1. Hf$_{6}$RuGa$_{2}$ (space group P$\bar{6}$2m, No. 189), cadmium substituting for gallium, on 1 of 6 sublattice sites: r2SCAN (remark: doubtful) ΔE$_{sub}$ 1.55 eV
2. YbPb$_{3}$ (space group Pm$\bar{3}$m, No. 221): PBEsol (remark: doubtful) average v$_{F}$ 4.585 10⁵ m/s